formula	functional	remark	E<sub>b</sub> of the adatom relative to the free atom (negative = bound) [eV]
individual Ag atom on the (110) surface of Cu	PBEsol	the same calculation in r2SCAN+rVV10 missed its lab check on metal adatoms	-3.026
single W adatom on the W_0.75Zr_0.25 surface alloy on W(110) (alloyed in the top layer only)	r²SCAN+rVV10	this method missed its lab check on metal adatoms; the added element's arrangement is assumed	-6.898
individual Pb atom on the (100) surface of Al	PBEsol	the same calculation in r2SCAN+rVV10 missed its lab check on metal adatoms	-3.776
a single Co adatom on Mo(110) with Ag in a quarter of its top layer	RPBE	the same calculation in r2SCAN+rVV10 missed its lab check on metal adatoms; functionals disagree on its spin; the added element's arrangement is assumed	-3.949